Computed values

At the r2SCAN level, Sn3Pt3Th2Ac (space group P63/mcm, No. 193) shows a net magnetic moment of 0.0 μB/atom. According to r2SCAN+rVV10, Bi5TiSm3 (space group P63/mcm, No. 193) has a density of 10.28 g/cm³, an energy above competing phases of 29 meV/atom and a states at Fermi level of 0.33 per eV per atom. At the r2SCAN level, NbSb (space group P63/mmc, No. 194) shows a formation energy of -0.2 eV/atom. According to PBE, ScNiC2 (space group P4/nmm) has a volume of 10 Å³/atom.